First-principles data

At the MACE-MPA-0 (machine-learned potential) level, MgCu3O4 (space group Pm-3m) shows a V/N of 9.5 Å³ per atom.

At the r2SCAN+D3(BJ) level, GaTaO4 (space group Pbcn) shows a V/N of 10.5 Å³ per atom.